| Formula | Symmetry | Case | experiment | Method | Remark | Formation enthalpy [eV/atom] |
|---|---|---|---|---|---|---|
| TiWRu2 | P4/mmm | - | - | PBEsol | - | -0.27 |
| WMoS6 | Cmmm | - | - | PBE | - | -0.06 |
| AlGa3As4 | Cm | - | - | r2SCAN+D3(BJ) | doubtful: it includes the strain energy of another functional's geometry | -0.47 |
| MoReS4 | P-6m2 | - | - | r2SCAN | doubtful: it includes the strain energy of another functional's geometry | -0.65 |
| Mg4SnSiO8 | C2/m | - | - | PBEsol | doubtful: it includes the strain energy of another functional's geometry | -2.51 |
| 2H-silicon carbide | P63mc | wurtzite-type initial configuration | SiC (3C, F-43m): formation enthalpy = -62.7 kJ/mol (298 K) | SevenNet-l3i5+D3(BJ) (machine-learned potential) | - | -0.31 |
| Ag5In3Sn4 | Pmm2 | - | - | revPBE+D3(BJ) | doubtful: it includes the strain energy of another functional's geometry | 0.02 |
| Cs6NiCdO2 | P-6m2 | - | - | PBE | - | -0.37 |